the reaction CH2OH* → CH2* + OH* on Pt(111) by rev-vdW-DF2 (remark: this method missed its lab check) => activation energy from the adsorbed reactant 1.40 eV
La3Pt4 [R-3], r2SCAN structure by r²SCAN + SOC => Fermi velocity averaged over the Fermi surface 3.13 ×10⁵ m/s
BC on Si-terminated RhSi(011) in the MnP structure, indexed with b < a < c by optB88-vdW//rev-vdW-DF2 (remark: the same calculation in rev-vdW-DF2 missed its lab check) => formation energy relative to BH3(g), CH4(g) and H2(g) 1.99 eV
Cl on O's site in amorphous In-Zn oxide (In:Zn = 1:5), at an O site originally bonded to Zn at 2.00 Å, Zn at 2.11 Å, In at 2.15 Å, In at 2.21 Å, Fermi level at the conduction band minimum, against ½Cl2 and ½O2 by r2SCAN (remark: a learned potential made the glass; not checked against measurements; one site in one model) => energy of formation for charge state +1 0.77 eV
4H-silicon carbide, carbon divacancy (v_C–v_C), 4H polytype, charge -1, spin 1/2, on the quasi-cubic site of C and the quasi-cubic site of C, about C1 symmetry, nucleus: C with 4 Si at 1.87 to 1.89 Å, 4.83 Å from the atom with the most spin by r²SCAN on HSE06 geometries => Voronoi atomic spin population ρ 0.042 electrons
activated complex in the gas-phase protolytic reaction between SiH(CH3)3 and HI that yields SiI(CH3)3 and H2, reaction path with 2S+1 = 1 by ωB97X-D3(BJ) => breaking Si–H bond length 1.81 Å, order of the breaking silicon-hydrogen bond from Mayer analysis 0.30, breaking H–I bond length 2.22 Å, order of the breaking hydrogen-iodine bond from Mayer analysis 0.18, incipient Si–I bond distance 3.05 Å, Mayer bond order of the developing silicon–iodine bond 0.45
AB-type thermal ALD of NiSi on Ni/Si-terminated NiSi(111) (A = NiCp(NO), B = SiH2I2), doses: 10 Pa for 2 s then 100 Pa for 10 s, with 5 s purges by a mean-field microkinetic model on optB88-vdW//rev-vdW-DF2 (worse than guessing on published processes) (remark: this model missed its lab check; the model has no sink for the precursor's carbon, so any that stays limits growth; some by-products' volatility is assumed; saturation is unsure, as dense layers rebuild the surface; no growth of NiSi, with solid Si3N4 favoured; that may be false, as this functional puts deposition too far uphill; not yet steady) => net Ni GPC at 100 °C 0.00 atoms/nm², net Si GPC at 100 °C 0.00 atoms/nm²
N2O(ads) → NO(ads) + N(ads) on the Ni(111) surface by rev-vdW-DF2 (remark: this method missed its lab check) => activation energy from the adsorbed reactant 0.34 eV, TS energy vs. gas-phase reactant -0.26 eV
gaseous Mo(CO)3(NH3), name: amminetricarbonylmolybdenum by ωB97M-V without VV10//ωB97X-D3(BJ) (remark: not checked against measurements) => mean electronic polarisability at zero frequency 14.9 Å³
cubic indium(III) oxide, F–F defect pair (F_i–F_i), charge -1, spin 1/2, about C1 symmetry, nucleus: F with 2 In at 2.12 to 2.16 Å and 1 O at 2.31 Å, part of the defect, 2.31 Å from the atom with the most spin by HSE06 => Voronoi atomic spin population ρ 0.056 electrons, l = 0 projected spin population in the atom's PAW sphere 0.001 electrons, integrated p spin density inside the atomic PAW sphere 0.054 electrons
CH2-bridged OSG (SiCOH) with CH2 at 25% of the bridging sites (modeled as Si32C16O48H32), one N2 molecule, at the bottleneck in one glass model, encircled by 12 Si, 3 C and 9 O atoms, centred 1.72 Å from the closest atom of the undistorted host, tightest contact 2.23 Å from guest N to host H by PBE0-D3(BJ) on r²SCAN+rVV10 geometries (remark: not checked against measurements; the glass is a bond-switching model) => energy barrier for permeation from the gas phase to the highest saddle point on the most favourable path through the glass 0.24 eV, ETS − E_min for diffusion (TS: highest point of the easiest path through the glass, min: lowest-energy site) 0.51 eV
SiO2 on pseudomorphic Si0.75Ge0.25(110) with the in-plane lattice constant of Si, Si dangling bond (backed by three Si, a centre of the Pb family) near the interface, 0.7 Å into the Si0.75Ge0.25 from interface 2, total charge 0, reaction: Si• + H2 → Si-H + H by r²SCAN + harmonic transition-state theory (remark: one path at one site in one model; the released atom ends up bonded, not free; only H's modes are counted; no tunnelling; the same calculation in HSE06 missed its lab check) => forward H/D kinetic isotope effect at 125 °C 5.1, forward H/D kinetic isotope effect at 400 °C 3.0, KIE (kH/kD) of the reverse reaction at 125 °C 2.9, KIE (kH/kD) of the reverse reaction at 400 °C 1.9
pristine Ru(0001), reaction [C7H5O]* + Ru(tmm)(CO)3 → [C7H5O]Ru(tmm)(CO)2* + CO (Ru(tmm)(CO)3 = tricarbonyl(trimethylenemethane)ruthenium) at a full inhibitor layer of benzaldehyde (bound by benzaldehyde → C7H5O* + ½ H2; 2.5 per nm²), supercell area 1.57 nm², p_gas = 10 Pa by transition-state theory on r²SCAN+rVV10 (remark: not checked against measurements; an unconfirmed saddle; with estimated vibrations) => Arrhenius activation energy for reaction from the adsorbed state (250 °C) 1.69 eV, log10 of the prefactor of the reaction from the adsorbed state in s⁻¹ at 250 °C 12.5, log10(k/s⁻¹) from the adsorbed state at 250 °C -3.8, base-10 logarithm of the reverse rate coefficient in s⁻¹ at 250 °C 7.8, log10 of the fraction of impinging molecules that react at 250 °C -15.2
peroxide state of self-trapped holes (charge +2) in amorphous In-Ga oxide with cation ratio In:Ga = 1:2, arithmetic mean over sites at the VB maximum by DD-PBE0 (remark: a learned potential made the glass; not checked against measurements, and a related check on crystals missed) => Ec − ε(0/2+) 2.22 eV, ε(0/2+) − Ev 1.73 eV
Pt_Si in δ-Ni2Si(100) (Ni termination, depth 3.5 Å), c > a > b cell setting by r²SCAN+rVV10 on rescaled rev-vdW-DF2 geometries (remark: the same calculation in rev-vdW-DF2 missed its lab check on pure metals; the clean slab may be magnetic) => E_f(Pt_Si) with respect to solid Pt and Si 2.33 eV
amorphous InGaZnO4 (cooled at 3 K/ps), O atom (neighbours Zn at 1.92 Å (which has 4 O), Zn at 1.96 Å (4 O), In at 2.27 Å (5 O), In at 2.27 Å (6 O); 2.49 Å from the defect) at an O vacancy (charge +2; the missing O was bonded to 2 In and 1 Zn; nearest metals In at 2.2 Å, Zn at 2.5 Å, Ga at 2.9 Å, In at 3.4 Å and Zn at 3.5 Å), 1 eV broadening, energy scale calibrated to ZnO's measured peak by r²SCAN with half a core hole (remark: not checked against measurements; a learned potential made the glass) => O K-edge absorption cross section at the 1st of 4 peaks 1.02 Mb, O K-edge XANES peak height (absolute cross section, 2nd of 4 peaks) 0.93 Mb, O K-edge absorption cross section at the 3rd of 4 peaks 0.76 Mb, O K-edge XAS intensity at the top of peak 4 of 4 (as a cross section) 0.80 Mb
one Al atom on free-standing monolayer h-BN with a single B vacancy, where it lands, in a periodic sheet of 71 atoms by HSE06+rVV10 on r²SCAN+rVV10 geometries => HOMO energy relative to the vacuum level on the atom's side -6.40 eV, lowest unoccupied molecular orbital (LUMO) energy with respect to the vacuum on the atom's side of the sheet -1.39 eV
titanium disilicide [Fddd], suspended 1.32 nm diameter [010]-oriented nanowire, axes chosen so that a < b < c, 81-atom Ti27Si54 repeat unit by r2SCAN (remark: this method missed its lab check on elements' work functions; partly reconstructed from the ideal cut) => WF 4.06 eV
vapor-phase conversion of AlF3 and Al(CH3)3 into Al(CH3)F2 and Al(CH3)2F by exchange of ligands by r²SCAN-D4//ωB97X-D3(BJ) (remark: not checked against measurements) => enthalpy change from reactants to products at 298 K -38.3 kJ mol⁻¹
gas-phase reaction [Zn(tBu)2]2 → 2 Zn(tBu)2 by ωB97M-V//PBE0-D3(BJ) (remark: not checked against measurements; the dimer is a loose pair) => ΔH_diss(298 K) 37.5 kJ mol⁻¹, reaction free energy at 298 K and 1 bar -24 kJ mol⁻¹, reaction free energy at 500 K and 1 bar -68 kJ mol⁻¹, reaction free energy at 700 K and 1 bar -113 kJ mol⁻¹
aqueous cleavage of the Ti-N bond of Ti(OH)3-NHTi(OH)3 (a cluster model of the oxidised surface of a nitride of Ti) by acetic acid, explicit solvation by 3 further H2O, 1 mol dm⁻³ etchant, mechanism in which the metal first coordinates the new ligand by r²SCAN-D4/SMD//B3LYP-D4 (remark: this method missed its lab check; the change with temperature is unreliable; a lower path may exist; the metal has fewer neighbors than in many solids, so may react far more easily than its film; the metal may hold too few waters; ωB97M-V's barriers on metals are below measured ones; forms with a further bridge, which can be much lower, were left out) => log10 k (Eyring, per bond, k in s⁻¹, 80 °C, 1 M etchant) 10.3
supported Ta cluster of 2 atoms on α-SiO2(101) (cristobalite) with 4.9 single SiOH/nm², lowest-energy 3D or upright configuration by r²SCAN+rVV10 => shortest Ta-Ta bond length in the cluster 2.22 Å, shortest distance to a surface O atom 2.18 Å, Q_Bader of the cluster 0.24 e, net spin magnetisation of the cluster by Hirshfeld partitioning 1.8 Bohr magnetons, metal–support adhesion energy of the whole cluster, with the free cluster held in its adsorbed shape (positive if bound) 1.78 eV
bare Cu(111) versus β-Si3N4(0001) with 6.0 Si-H and 6.0 NH per nm², initial uptake of HfCl4 with no inhibitor, p_precursor = 10 Pa by transition-state theory on optB88-vdW//r²SCAN+rVV10 (no better than guessing on published processes) (remark: r2SCAN+rVV10 missed its lab check on sticking probabilities; first steps on ideal surfaces, not a film's selectivity; the limits are for a further step that takes 1 s or no time; this approach missed its lab check on selectivity; uptake on H-terminated Si3N4 may be too low) => lower limit of log10 of the uptake rate on Cu(111) over that on H-terminated Si3N4 (150 °C) 9.0, lower limit of log10 of the uptake rate on Cu(111) over that on H-terminated Si3N4 (250 °C) 5.2, lower limit of log10 of the uptake rate on Cu(111) over that on H-terminated Si3N4 (350 °C) 2.6, upper limit of log10 of the uptake rate on Cu(111) over that on H-terminated Si3N4 (150 °C) 23.6, upper limit of log10 of the uptake rate on Cu(111) over that on H-terminated Si3N4 (250 °C) 20.1, upper limit of log10 of the uptake rate on Cu(111) over that on H-terminated Si3N4 (350 °C) 17.6
hydroxylated (-111) face of monoclinic-phase HfO2 with singly coordinated OH at 2.3 nm⁻² and bridging OH at 2.3 nm⁻², band of the bend of OH bonded to two Hf (mixed with the Hf-O stretch of OH bonded to two Hf; the 4th highest in wavenumber of 5 such; one mode per cell) at the reacting site after the step (O)2HfCl2* + H2O → (O)2HfCl(OH)* + HCl (earlier: HfCl4 binds at O-H and loses Cl as HCl, then the grafted group loses Cl as HCl to another O-H), cell covering 1.3 square nanometres by rev-vdW-DF2 (remark: such values missed their lab check in r2SCAN+rVV10; the product may have lower forms; less sure, as it couples to atoms that were held) => harmonic frequency 612 cm-1